| crystal | case | method | remark | mean Born effective charge of Ge [e] | mean Born effective charge of Zr [e] | mean Born effective charge of Ti [e] | mean Born effective charge of O [e] |
|---|---|---|---|---|---|---|---|
| Ge,Ti-codoped polar orthorhombic ZrO2 (Pca2₁) with 6.25% Ge and 6.25% Ti on the cation sites | cell and ions relaxed to zero stress, single Zr28Ge2Ti2O64 SQS cell | r²SCAN+rVV10 | the polar phase is strongly distorted | 4.39 | 5.39 | 5.39 | -2.66 |